First-principles data

formula	system	functional	remark	migration barrier into a neighboring Mo vacancy [eV]
Pt on Mo's site in amorphous Mo2C	mean over sites	r2SCAN	not checked against measurements; a learned potential made the glass; sites were chosen for an easy hop of the host's atom	0.74